Task: estimate the DFT (r2SCAN) result for the (100) surface of ZnSiO3 [Ibam] (ending in O over Si and 2 O, from the bulk band edges).
Answer: CBM depth below vacuum 4.1 eV

Q: What does DFT (r2SCAN) give for the (001) surface of Zn3Ta2O8 [C2/c] (ending in half a plane of Zn over O, O, Ta, 2 O, Zn, 2 O, Ta, O, O, 2 Zn and O, from the bulk band edges)?
A: The CBM depth below vacuum is 3.5 eV.

Q: What does DFT (r2SCAN) give for the (001) face of Be₂SnSiP₄ [I4̄] (terminated by a half-occupied layer of BeSn, with 2 P beneath, from the bulk band edges)?
A: The CBM depth below vacuum is 3.9 eV.

Task: estimate the r2SCAN+rVV10 result for the (001) surface of Ca2Bi [I4/mmm] (ending in Ca over Bi, from the bulk band edges).
Answer: CBM depth below vacuum 2.6 eV

Q: What does hybrid DFT (HSE06) give for the (001) surface of BiRuO5 [P1] (ending in O over O and O, from the bulk band edges)?
A: The CBM depth below vacuum is 6.7 eV.

Task: estimate the DFT (r2SCAN) result for the (100) face of BaAg₂GeS₄ [I4̄2m] (terminated by 2 S, with BaAg₂Ge beneath, from the bulk band edges).
Answer: CBM depth below vacuum 4.1 eV

Q: What does DFT (r2SCAN) give for the (100) face of Cd₂Si₂AsP₃ [C2] (terminated by a half-occupied layer of P, with CdSi beneath, from the bulk band edges)?
A: The CBM depth below vacuum is 4.2 eV.

Task: estimate the hybrid DFT (HSE06) result for the (101̄1) face of silver indium molybdate (AgInMo₂O₈) [P3̄m1] (terminated by a half-occupied layer of Ag, with O beneath, from the bulk band edges).
Answer: CBM depth below vacuum 3.7 eV

Q: What does hybrid DFT (HSE06) give for the (01-1) surface of Cu2InAlSe3S [P1] (ending in Se over Al, from the bulk band edges)?
A: The CBM depth below vacuum is 4.2 eV.

Q: What does hybrid DFT (HSE06) give for the (130) face of BaCuScSe₃ [Cmcm] (Cu-terminated, with Ba beneath, from the bulk band edges)?
A: The CBM depth below vacuum is 2.9 eV.

Task: estimate the DFT (r2SCAN) result for the (210) surface of SrSiO3 [Pm-3m] (ending in half a plane of SrO over SiO2, from the bulk band edges).
Answer: CBM depth below vacuum 1.3 eV

Task: estimate the hybrid DFT (HSE06) result for the (001) surface of ScPS4 [P-1] (ending in S over S and S, from the bulk band edges).
Answer: CBM depth below vacuum 4.3 eV

Task: estimate the r2SCAN+U result for the (001) surface of Ca2FeMoO6 [P21/c] (ending in 2 O over FeMo, from the bulk band edges).
Answer: CBM depth below vacuum 3.9 eV

Q: What does hybrid DFT (HSE06) give for the (001) face of Cu₂Ga₂TeSe₃ [C2] (Se-terminated, with Ga beneath, from the bulk band edges)?
A: The CBM depth below vacuum is 4.3 eV.

Task: estimate the DFT (r2SCAN) result for the (102) face of Cu₄CdZnSn₂S₈ [P4̄2m] (terminated by a half-occupied layer of S, with Cu₂ZnSnS₂ beneath, from the bulk band edges).
Answer: CBM depth below vacuum 5.1 eV

Task: estimate the hybrid DFT (HSE06) result for the (110) face of orthorhombic magnesium germanium nitride [Pna2₁] (MgN-terminated, with Mg beneath, from the bulk band edges).
Answer: CBM depth below vacuum 1.8 eV